Q: What does r2SCAN+rVV10 give for tin-doped HfO2, orthorhombic, space group Pbcn (No. 60), 6.25% cation-site doping (lattice-matched to the polar phase's (001) plane under 0% biaxial strain, own minimum-energy orientation, cation disorder from a single Hf30Sn2O64 SQS) (remark: not checked against measurements)?
A: The shortest axis of the pseudocubic unit cell is 5.015 Å, the intermediate pseudo-cubic cell parameter is 5.235 Å and the largest pseudocubic lattice parameter is 5.611 Å.

Q: What does r2SCAN on r2SCAN+rVV10 geometries give for an O atom (bonded to H, and to 3 W of the surface) of intact adsorbed OH on clean W(110) surface (at a coverage of 0.88/nm²)?
A: The ground-state QTAIM charge of O is -1.35 e, the QTAIM charge of O in the presence of the core hole, including the hole's charge is -0.92 e and the adsorbate Bader electron gain in the core-hole state (overstates charge transfer) is 0.45.

Q: What does transition-state theory with Eckart tunneling on PBE0-D3(BJ)//ωB97X-D3(BJ) give for the gas-phase protolysis TaH3Cp2 + HCl → TaH2Cp2Cl + H2 (remark: the same calculation in ωB97M-V missed its lab check on rates)?
A: The log10 k at 100 °C (high-pressure limit, k in cm³ molecule⁻¹ s⁻¹) is -22.4, the log10 k at 200 °C (high-pressure limit, k in cm³ molecule⁻¹ s⁻¹) is -20.3, the log10 k at 300 °C (high-pressure limit, k in cm³ molecule⁻¹ s⁻¹) is -18.9 and the log10 k at 400 °C (high-pressure limit, k in cm³ molecule⁻¹ s⁻¹) is -17.9.

Task: estimate the HSE06 hybrid DFT result for a Si dangling bond (backed by two O and one Si) with added Br near the interface of SiO2 on Si(110) (1.4 Å into the amorphous SiO2 from interface 1) (remark: one site in one model; the site was built around H, so may be tight; a lower structure may be missing; not checked against measurements).
Answer: energy of the passivation reaction with respect to free Br2 molecules, for a Fermi level at the center of the Si bandgap (negative values exothermic) -1.96 eV and ΔE_pass (from HBr, 1/2 H2 released, E_F at Si midgap, negative if exothermic) -1.41 eV

Task: estimate the harmonic transition-state theory on optB88-vdW//rev-vdW-DF2 result for the reaction Cu(P(CH3)3)(acac)* → Cu(acac)* + P(CH3)3* on Al-terminated θ-CuAl2(001) precovered with 5.5 CH3 per nm² (1.83 nm² cell, acac: acetylacetonate) (remark: the same calculation in rev-vdW-DF2 missed its lab check on clean surfaces' barriers; the saddle has no imaginary mode on a rigid slab; the surface itself rearranges; the layer rearranges into a higher form than its reference, and a lower one may exist; may be too fast, as any rise to the separated fragments isn't counted; further bonds break past the saddle).
Answer: log10 of the reactive uptake coefficient at 300 °C, excluding site blocking by the layer 0.0

Task: estimate the DFT (PBEsol) result for aluminum replacing tantalum at the pure edge (1/2)⟨111⟩ dislocation in Ta (tantalum metal) (Im-3m) (dislocation with b = 1/2⟨111⟩ lying along ⟨112⟩ in the (110) slip plane, defect–image distance 8.0 Å along the line).
Answer: nearest-neighbor distance of Al in the bulk 2.86 Å and Lowdin charge of Al, bulk -0.57 e

Task: estimate the RPBE//rev-vdW-DF2 result for the reaction Ni(EtCp)2* → Ni(EtCp)* + (EtCp)* on Al/Ni-terminated NiAl(110) precovered with 1.8 CH3CH(CH2)CH3 per nm² (surface cell area 1.64 nm²) (remark: DFT didn't follow the whole path; it binds differently on the clean surface; the clean surface's value is doubtful).
Answer: change in apparent activation energy relative to the clean surface, both measured from the gas phase 0.30 eV

Q: What does r2SCAN ΔSCF on r2SCAN+rVV10 geometries give for a surface Ti atom (bonded to 6 O; 1.5 Å below the adsorbate-free surface's top heavy atom) beside intact adsorbed MoO2Cl2 on hydroxylated anatase TiO2(001), with 4.7 terminal OH per nm² (coverage 0.78 per nm²) (remark: its lab check passed, but had no case like this; the real surface's full reconstruction is left out; its calibration, in a metal, may not carry over; less sure for a transition metal in a compound)?
A: The binding energy E_b of the titanium 2p3/2 level with respect to the vacuum level of the surface without adsorbates (calibrated to one measured line) is 463.36 eV.